DFT results

## amorphous In-Zn-O with In:Zn = 5:1, In atom (bonded to 5 O at 2.08 to 2.22 Å) (the lower in coupling of 2 such), defect-free quenched configuration #5
HSE06 on r2SCAN geometries results
remark: such values missed their lab check, which had only other elements; a learned potential made the glass
¹¹⁵In C_Q: 256 MHz